Computed values

* the reaction Ru(C6H6)* → Ru* + C6H6* on Ru(0001): r2SCAN+rVV10//rev-vdW-DF2 (remark: the same calculation in rev-vdW-DF2 missed its lab check; DFT didn't follow the whole path) forward activation barrier from the adsorbed reactant 0.64 eV
* the reaction Al(CH3)3I* → Al(CH3)3* + I* on Mo(110): optB88-vdW//rev-vdW-DF2 (remark: the same calculation in rev-vdW-DF2 missed its lab check; an adsorbate has partly split; a pose with a barely broken bond is lower; further bonds break past the saddle) forward activation barrier from the adsorbed reactant 0.09 eV